Calculated properties

In the lab, MgO (periclase, Fm-3m) shows a shear modulus of 130.3 GPa (298 K, isotropic average). In the lab, MgO (rock-salt, Fm-3m) shows a Young's modulus of 300 GPa. We ran DFT (PBEsol) on wurtzite magnesium monoxide and found that its shear modulus (VRH average) is 41.08 GPa, its aggregate Young's modulus Y (VRH) is 110.0 GPa, its C11 is 195.5 GPa, its C12 is 104.4 GPa and its C13 is 100.1 GPa. When pyrochlore Pb₂Ir₂O₇ (+1% (111) biaxial strain) is calculated with DFT (PBEsol), the E(ε) − E(0) is 2.395 meV per atom and the mean in-plane stress σ_∥ (positive = tensile) is 3.469 GPa. When Cd₈S₇Se (P3m1, trigonal) is calculated with DFT-LDA, the atomic volume is 24.1 Å3/atom. Experimentally, NiF2 (P42/mnm) has an ordered moment of 2 μB (tetragonal, for Ni, 23 K). When rutile nickelous fluoride is calculated with DFT (PBEsol), the highest spin moment of any atom is 1.613 μ_B. We ran r2SCAN meta-GGA on Ag2Ga3 (P-3m1) and found that its atomic volume is 18.7 Å3/atom. We ran DFT (PBE) on In₃CdCoPr (Cmcm, orthorhombic) and found that its cell length a is 4.385 angstrom, its lattice constant b is 17.20 angstrom and its c is 7.259 angstrom. When MoWSi₄ (C2/m, monoclinic) (+1.5% axial strain in the [001] direction) is calculated with DFT (PBEsol), the cell length a is 8.454 angstrom, the lattice constant b is 3.186 angstrom, the c is 6.492 angstrom, the volumetric mass density is 8.066 g/cm^3, the average distance from each atom to its closest neighbor is 2.590 angstrom and the smallest first-neighbour distance of molybdenum is 2.612 angstrom. When ScYLa₂O₆ (P3m1, trigonal) is calculated with SevenNet-l3i5 (machine-learned potential), the atomic volume is 14.6 Å3/atom.